[r²SCAN with semicore states] a-InGaZnO (In:Ga:Zn = 1:4:1), Ga atom (bonded to 5 O at 1.85 to 2.04 Å), defect-free, quenched sample 1 (remark: such values missed their lab check; a learned potential made the glass): C_Q (e²qQ/h) of ⁷¹Ga = -21.6 MHz
[r2SCAN] glassy Ga2O3, Ga atom (bonded to 5 O at 1.85 to 2.23 Å), defect-free, quenched sample 3 (remark: such values missed their lab check; a learned potential made the glass): C_Q (e²qQ/h) of ⁷¹Ga = -16.9 MHz, ηQ = 0.52
[LAK on r²SCAN geometries] a-InGaZnO (In:Ga:Zn = 1:1:2), Ga atom (bonded to 4 O at 1.81 to 1.93 Å), defect-free, quenched sample 3 (remark: such values missed their lab check; a learned potential made the glass): C_Q (e²qQ/h) of ⁷¹Ga = 19.9 MHz
[r2SCAN] underdense amorphous InGaZnO4 of density 5.53 g/cm³, Ga atom (bonded to 4 O; 3.93 Å from the defect) at an O vacancy (charge +2; the missing O was bonded to 2 In, 1 Ga and 1 Zn; nearest metals Ga at 2.2 Å, In at 2.3 Å, In at 2.6 Å, Zn at 3.7 Å and Zn at 3.7 Å) (remark: such values missed their lab check; a learned potential made the glass; includes a lasting rearrangement of the glass): C_Q (e²qQ/h) of ⁷¹Ga = 22.9 MHz, ηQ = 0.74
[HSE06 on r²SCAN geometries] a-InGaZnO (In:Ga:Zn = 1:3:6), Ga atom (with a share of the trapped electrons; neighbours O at 1.84, 1.86 and 1.89 Å; nearest metal Ga at 2.74 Å; 1.43 Å from the defect) at an O vacancy (charge 0; the missing O was bonded to 2 Ga and 2 Zn; nearest metals Ga at 1.4 Å, Ga at 1.6 Å, Zn at 2.1 Å, Zn at 2.5 Å and Zn at 3.3 Å) (remark: such values missed their lab check; a learned potential made the glass): C_Q (e²qQ/h) of ⁷¹Ga = -5.7 MHz, ηQ = 0.82
[HSE06 on r²SCAN geometries] amorphous indium gallium oxide with an atomic In:Ga ratio of 1:2, Ga atom (bonded to 5 O at 1.91 to 2.11 Å), defect-free, quenched sample 1 (remark: such values missed their lab check; a learned potential made the glass): C_Q (e²qQ/h) of ⁷¹Ga = 13.8 MHz
[HSE06 on r²SCAN geometries] a-InGaZnO (In:Ga:Zn = 1:3:2), Ga atom (bonded to 4 O at 1.84 to 1.87 Å), defect-free, quenched sample 7 (remark: such values missed their lab check; a learned potential made the glass): C_Q (e²qQ/h) of ⁷¹Ga = -8.2 MHz
[HSE06 on r²SCAN geometries] a-InGaZnO (In:Ga:Zn = 4:1:1), Ga atom (bonded to 4 O; to 5 O without the defect; 2.38 Å from the defect) at an O vacancy holding two H (charge +2; as one H on metal and a hydroxyl; the missing O was bonded to 3 In and 1 Ga; nearest metals In at 2.2 Å, In at 2.2 Å, In at 2.3 Å, Ga at 2.4 Å and In at 3.1 Å) (remark: such values missed their lab check; a learned potential made the glass; the sign means little, as η is near 1): C_Q (e²qQ/h) of ⁷¹Ga = 13.5 MHz